r²SCAN run on W2GaGeSi2 (Aem2) finished: G = 157 GPa, Young's modulus (Y) = 375 GPa
r2SCAN+rVV10 run on NaMoSeS (P-1) finished: G = 49 GPa, Young's modulus (Y) = 122 GPa
r2SCAN+rVV10 run on Sr4LaAsSe4 (I4/m) finished: G = 33 GPa, Young's modulus (Y) = 81 GPa
r2SCAN+rVV10 run on RbGa2Al5O2N6 (I-4m2) finished: G = 83 GPa, Young's modulus (Y) = 211 GPa
r²SCAN run on Ba2GaNbO6 (Fm-3m) finished: G = 92 GPa, Young's modulus (Y) = 234 GPa
r2SCAN+rVV10 run on MgZnSn2As4 (I-4) finished: G = 29 GPa, Young's modulus (Y) = 75 GPa
r²SCAN run on La2Gd4O9 (C2/m) finished: G = 52 GPa, Young's modulus (Y) = 139 GPa
r2SCAN+rVV10 run on Sc2TeSe2 (Fddd) finished: G = 32 GPa, Young's modulus (Y) = 79 GPa
r2SCAN+rVV10 run on Li4Ca3Si2N6 (C2/c) finished: G = 86 GPa, Young's modulus (Y) = 202 GPa
r2SCAN+U run on BiCuO2 (P21/m) finished: G = 18 GPa, Young's modulus (Y) = 46 GPa
r2SCAN+rVV10 run on CuTaW3Se2S6 (P6_3mc) finished: G = 39 GPa, Young's modulus (Y) = 101 GPa
r²SCAN run on RuAsP (P2_12_12_1) finished: G = 134 GPa, Young's modulus (Y) = 323 GPa
r²SCAN run on Ca5Ge2Po2 (I4_1/acd) finished: G = 29 GPa, Young's modulus (Y) = 70 GPa
r²SCAN run on Sc3Pd4Sn (Im-3m) finished: G = 37 GPa, Young's modulus (Y) = 101 GPa
r²SCAN run on Rb2Mg2(SO4)3 (P213) finished: G = 41 GPa, Young's modulus (Y) = 101 GPa
r²SCAN run on LaPd2Ge2 (I4/mmm) finished: G = 43 GPa, Young's modulus (Y) = 114 GPa
r2SCAN+U run on Ni5Al6O8(AsO4)4 (C2/m) finished: G = 94 GPa, Young's modulus (Y) = 238 GPa
r2SCAN+rVV10 run on Bi7Te8Se2Cl2 (R-3m) finished: G = 11 GPa, Young's modulus (Y) = 30 GPa
r²SCAN run on BaLa2Si28N40 (P1) finished: G = 104 GPa, Young's modulus (Y) = 258 GPa
r²SCAN run on WMo2C3 (P-62m) finished: G = 268 GPa, Young's modulus (Y) = 649 GPa
r²SCAN run on ScCoSi (P-62m) finished: G = 78 GPa, Young's modulus (Y) = 194 GPa
r2SCAN+rVV10 run on BaGa2Te4 (P4/nbm) finished: G = 15 GPa, Young's modulus (Y) = 38 GPa
r2SCAN+rVV10 run on ZnNiBr4 (Cmcm) finished: G = 18 GPa, Young's modulus (Y) = 47 GPa
r2SCAN+rVV10 run on Cs2HgSe2 (Pbam) finished: G = 7 GPa, Young's modulus (Y) = 18 GPa
r2SCAN+rVV10 run on GaAsO3 (R-3) finished: G = 31 GPa, Young's modulus (Y) = 77 GPa
r2SCAN+rVV10 run on KY2CuS4 (Cmcm) finished: G = 36 GPa, Young's modulus (Y) = 90 GPa
r²SCAN run on Rb3YIrO6 (R-3c) finished: G = 28 GPa, Young's modulus (Y) = 72 GPa
r²SCAN run on RbCuGaAlS4 (C2/c) finished: G = 24 GPa, Young's modulus (Y) = 60 GPa
r²SCAN run on Zr2N2Te (P-3m1) finished: G = 72 GPa, Young's modulus (Y) = 185 GPa
r²SCAN run on BaCo2Ge2 (I4/mmm) finished: G = 36 GPa, Young's modulus (Y) = 90 GPa
r2SCAN+rVV10 run on Ge3Si5 (Pmma) finished: G = 64 GPa, Young's modulus (Y) = 154 GPa
r²SCAN run on AuIn (P6_3/mmc) finished: G = 11 GPa, Young's modulus (Y) = 32 GPa